We ran r2SCAN on HSE06 geometries on Ta in an interstitial position (Taᵢ) in sapphire (Al₂O₃) (charge +2, spin 1/2, about Ci symmetry, nucleus: O with 4 Al at 1.88 to 2.20 Å and 1 Ta at 2.11 Å, 2.11 Å from the atom with the most spin, mean of 2 alike) (remark: this charge is never the stable one; the sign means little, as η is near 1) and found that its ¹⁷O NQCC is -1.11 MHz.

We ran hybrid DFT (HSE06) on Si on the Hf site next to Ti on the Hf site (SiHf–TiHf) in HfO₂ [Pca2₁, No. 29] (charge -3, spin 3/2, about C1 symmetry, nucleus: O with 1 Si at 1.67 Å, 1 Hf at 2.11 Å and 1 Ti at 2.20 Å, 2.2 Å from the atom with the most spin) (remark: a state with opposed spins is lower; the ground state is unsure; the electron may be partly the host's own; the sign means little, as η is near 1) and found that its ¹⁷O NQCC is -2.95 MHz and its EFG asymmetry parameter η is 0.93.

We ran r2SCAN on HSE06 geometries on Ag on the Zr site (AgZr) in m-ZrO₂ (charge +2, spin 1/2, about C1 symmetry, nucleus: O with 1 Ag at 2.06 Å and 3 Zr at 2.19 to 2.38 Å, 2.72 Å from the atom with the most spin) (remark: a lower, rearranged state exists) and found that its ¹⁷O NQCC is -7.53 MHz and its spin-up minus spin-down electron count in the atom's Voronoi cell is 0.031 electrons.

When S on the O site (SO) in ordered Hf₀.₅Zr₀.₅O₂ [Pc, No. 7] (polar orthorhombic phase, Hf and Zr in alternate (001) planes, charge +1, spin 1/2, on the O site with 2 Hf and 1 Zr at a mean 2.11 Å, about C1 symmetry, nucleus: O with 2 Hf at 2.05 to 2.26 Å and 1 Zr at 2.17 Å, 2.74 Å from the atom with the most spin) is calculated with r2SCAN on HSE06 geometries (remark: this charge is never the stable one), the ¹⁷O NQCC is 1.94 MHz and the spin-up minus spin-down electron count in the atom's Voronoi cell is 0.117 electrons.